According to r2SCAN, hexagonal Y2ZnIn3 [P63/mmc] has a distance between the nearest zinc and indium atoms of 2.74 Å, an In–In nearest-neighbor distance of 2.81 Å and a distance between the nearest yttrium and indium atoms of 3.17 Å.

At the r2SCAN+rVV10 level, triclinic K2SnS3 [P-1] shows a distance between the nearest tin and sulfur atoms of 2.34 Å and a distance between the nearest potassium and sulfur atoms of 3.12 Å.

According to r2SCAN, Ti2NbGa2 [P4/mbm] has a Ga–Ga nearest-neighbor distance of 2.48 Å, a distance between the nearest titanium and gallium atoms of 2.58 Å and a distance between the nearest niobium and gallium atoms of 2.77 Å.

At the r2SCAN+rVV10 level, triclinic CaBi3 [P-1] shows a Bi–Bi nearest-neighbor distance of 3.01 Å and a distance between the nearest calcium and bismuth atoms of 3.34 Å.